Computed values

## uncovered (111) face of copper, surface Cu atom (bonded to 9 Cu, and to Si of the adsorbate; level with the adsorbate-free surface's top heavy atom; Cu-Cu 2.49 to 2.59 Å, Cu-adsorbate Si 2.27 Å; one of 2 alike) beside intact adsorbed SiF2, adsorbate coverage of 1.14 per nm²
r²SCAN ΔSCF on r²SCAN+rVV10 geometries results
remark: its lab check passed, but had no case like this
EB(Cu 2p3/2) (EF = 0, calibrated to one experimental line): 933.19 eV
Cu 2p3/2 binding energy shift relative to the substrate peak: 0.38 eV
Cu 2p3/2 XPS shift due to initial-state effects, measured from the substrate's own peak: 0.52 eV
core-hole screening contribution to the Cu 2p3/2 BE shift relative to the substrate signal: -0.14 eV